When Ca3Mg3N4 (space group P3m1) is calculated with r2SCAN+rVV10, the density ρ is 2.90 g/cc, the energy relative to competing phases is 54 meV/atom and the E_coh is 4.09 eV per atom.

When MnBe2C2 (space group P-3m1) is calculated with DFT-r2SCAN, the density ρ is 4.26 g/cc, the energy relative to competing phases is 151 meV/atom, the E_coh is 5.26 eV per atom and the density of states at the Fermi energy is 0.05 per eV per atom.

When Fe(OH)3·H2O (space group Cc) is calculated with r2SCAN+U+rVV10, the density ρ is 2.81 g/cc and the energy relative to competing phases is 46 meV/atom.

When Na4VO4F (space group Cc) is calculated with DFT-PBE, the density ρ is 2.42 g/cc, the energy relative to competing phases is 18 meV/atom and the E_coh is 4.60 eV per atom.

We ran r2SCAN+rVV10 on cadmium hypophosphite (Cd(H2PO2)2) (space group C2/c) and found that its density ρ is 3.13 g/cc, its energy relative to competing phases is 50 meV/atom and its E_coh is 3.85 eV per atom.

When LuPdGa (space group P-62m) is calculated with DFT-r2SCAN, the density ρ is 10.44 g/cc, the E_coh is 4.66 eV per atom and the density of states at the Fermi energy is 0.682 per eV per atom.

When Li3Ni4RuO8 (space group R-3m) is calculated with DFT-r2SCAN, the density ρ is 5.74 g/cc, the energy relative to competing phases is 60 meV/atom, the E_coh is 4.70 eV per atom and the density of states at the Fermi energy is 0.12 per eV per atom.

When ilmenite-type ZnMnO3 is calculated with DFT-PBE, the density ρ is 5.55 g/cc, the energy relative to competing phases is 13 meV/atom and the E_coh is 4.46 eV per atom.

We ran DFT-r2SCAN on Ta3Mn3SiB2 (space group P-62m) and found that its density ρ is 11.92 g/cc, its energy relative to competing phases is 70 meV/atom, its E_coh is 6.14 eV per atom and its density of states at the Fermi energy is 0.17 per eV per atom.

We ran DFT-r2SCAN on KHgCd (space group Pmna) and found that its density ρ is 6.19 g/cc, its E_coh is 0.99 eV per atom and its density of states at the Fermi energy is 0.57 per eV per atom.

We ran r2SCAN+rVV10 on Cs4AuSbCl10 (space group P4/mmm) and found that its density ρ is 3.77 g/cc, its energy relative to competing phases is 18 meV/atom and its E_coh is 3.07 eV per atom.

We ran DFT-r2SCAN on Ti2Pb2C (space group P63/mmc) and found that its density ρ is 9.17 g/cc, its energy relative to competing phases is 109 meV/atom and its density of states at the Fermi energy is 0.73 per eV per atom.

When LiSrSF (space group P4/nmm) is calculated with DFT-r2SCAN, the density ρ is 3.45 g/cc, the energy relative to competing phases is 41 meV/atom and the E_coh is 4.58 eV per atom.

We ran DFT-r2SCAN on AgBiO2 (space group C2/c) and found that its density ρ is 7.95 g/cc, its energy relative to competing phases is 74 meV/atom and its E_coh is 3.50 eV per atom.

When K4ScCr2F12 (space group I41md) is calculated with DFT-r2SCAN, the density ρ is 3.13 g/cc, the energy relative to competing phases is 45 meV/atom and the E_coh is 4.61 eV per atom.

We ran DFT-r2SCAN on C2AS (Ca2Al2SiO7) (space group P21) and found that its density ρ is 3.06 g/cc, its energy relative to competing phases is -1 meV/atom and its E_coh is 6.31 eV per atom. As measured, Ca2Al2SiO7 (gehlenite, P-421m) has a density of 3.038 g/cm³ (298 K).